DFT results

We ran ωB97X-D3(BJ) on gaseous YCl2(OSiMe3) (name: dichloro(trimethylsiloxo)yttrium) and found that its central atom–ligand distance d(Y–Cl) is 2.462 Å, its Y–O distance is 1.995 Å, its bond angle ∠(Cl–Y–Cl) is 124 ° and its Cl–Y–O angle is 118 °.